{"formula": "the Σ57 (774)[1-10] symmetric tilt grain boundary in bcc Mo", "xc": "r2SCAN meta-GGA", "min. Mo-Mo interatomic distance, d_min [Å]": 2.39}
{"formula": "(10-15) twin boundary of MoP with the WC structure", "xc": "r2SCAN meta-GGA", "remark": "a lower structure may exist", "min. Mo-Mo interatomic distance, d_min [Å]": 2.73, "shortest Mo–P interatomic distance [Å]": 2.35, "min. P-P interatomic distance, d_min [Å]": 2.29}